With r2SCAN+rVV10, we obtain for tetragonal gold monoiodide (space group P4$_{2}$/ncm, tetragonal) a shortest Au–I bond length of 2.63 Å. With HSE, we obtain for tetragonal NH$_{4}$CsBr$_{2}$ (space group I4$_{1}$/amd, tetragonal) a calculated direct band gap of 5.19 eV, a calculated band gap in the presence of spin-orbit coupling of 5.04 eV and a calculated direct gap E$_{g}$,dir with spin-orbit coupling included of 5.04 eV. With r2SCAN+rVV10, we obtain for triclinic YPSe$_{3}$S (space group P$\bar{1}$, triclinic) an electron band mass of 0.89 m_0. Calculations on orthorhombic Cr$_{2}$FeIr (space group Pmmm, orthorhombic) with r²SCAN yield a shortest Cr–Cr distance of 2.60 Å and a shortest Fe–Ir bond length of 2.60 Å.